DFT results

(101) surface of α-cristobalite SiO2 with 4.9 Q³ silanols/nm², band of the bend of OH bonded to Si (mixed with the Si-O stretch of OH bonded to Si; 2 modes per cell) at the reacting site after the step O-HfI3* + H2O → O-HfI2(OH)* + HI (earlier: HfI4 binds at O-H and loses I as HI), cell covering 1.6 square nanometres
functional: rev-vdW-DF2
remark: such values missed their lab check in r2SCAN+rVV10; the product may have lower forms
intensity-weighted mean harmonic frequency: 864 1/cm

(0001)-oriented β-Si3N4 with 6.0 NH2 and 6.0 NH surface species per nm², band of the skeletal bend at Mo bonded to four N (mixed with the skeletal bend at N bonded to two C and Mo; 2 modes per cell) at the reacting site after the step N-H* + Mo(NtBu)2(NMe2)2 → N-Mo(NtBu)2(NMe2)* + HNMe2, cell covering 1.5 square nanometres
functional: rev-vdW-DF2
remark: such values missed their lab check in r2SCAN+rVV10; the product may have lower forms; less sure, as it couples to atoms that were held
intensity-weighted mean harmonic frequency: 326 1/cm

uncovered (0001) face of ruthenium, band of the symmetric Ru-B stretch of B bonded to three Ru (one mode per cell) at the reacting site after the step BH3 → BH2* + H*, cell covering 1.0 square nanometres
functional: rev-vdW-DF2
remark: such values missed their lab check in r2SCAN+rVV10; the product may have lower forms
harmonic wavenumber: 533 1/cm

bare Si(100), with buckled dimers (p(2×2)), band of the C-C stretch of CH3 bonded to C (mixed with the rock of CH3 bonded to C; the highest in wavenumber of 3 such; 3 modes per cell) at the reacting site after the step Hf(NEtMe)4 → Hf(NEtMe)3* + NEtMe*, 1.2 nm² cell
functional: r2SCAN+rVV10
remark: the product may have lower forms
intensity-weighted mean harmonic frequency: 1058 1/cm

HfO2(-111) (monoclinic, hydroxylated, terminal OH 2.3/nm², bridging OH 2.3/nm²), band of the bend of OH bonded to two Hf (the 4th highest in wavenumber of 4 such; one mode per cell) at the reacting site after the step O-H* + Si(nPr)Cl3 → O-Si(nPr)Cl2* + HCl, cell covering 1.3 square nanometres
functional: PBEsol
remark: such values missed their lab check in r2SCAN+rVV10; the product may have lower forms
harmonic wavenumber: 813 1/cm

uncovered (110) face of molybdenum, band of the antisymmetric deformation of CH3 bonded to two Mo and Pt (mixed with the antisymmetric deformation of CH3 bonded to Pt; the higher in wavenumber of 2 such; one mode per cell) at the reacting site after the step Pt(MeCp)Me3 → Pt(MeCp)Me2* + Me*, cell covering 1.1 square nanometres
functional: PBEsol
remark: such values missed their lab check in r2SCAN+rVV10; other bonds also changed, which the equation doesn't show; the product may have lower forms
harmonic wavenumber: 1363 1/cm

amorphous InGaZnO4 surface model (OH coverage = 6.9 nm⁻²), band of the antisymmetric W-F stretch of F bonded to W (one mode per cell) at the reacting site after the step O-H* + WF6 → O-WF5* + HF, cell covering 1.2 square nanometres
functional: rev-vdW-DF2
remark: such values missed their lab check in r2SCAN+rVV10; one small patch, and a learned potential made the glass; the product may have lower forms
harmonic wavenumber: 577 1/cm